formula, space group, case, method, E_b (energy cost of separating the pair) for (Ba_Hf-Ta_Hf)′ from Ba_Hf′′ + Ta_Hf• [eV], E_b (energy cost of separating the pair) for (Ba_Hf-Ta_Hf)′′ from Ba_Hf′′ + Ta_Hf× [eV], E_b (energy cost of separating the pair) for (Ba_Hf-Ta_Hf)′′′ from Ba_Hf′′ + Ta_Hf′ [eV]
monoclinic HfO2, P21/c, Ba on Hf's site next to Ta on Hf's site, HSE06, 0.66, 0.24, -0.20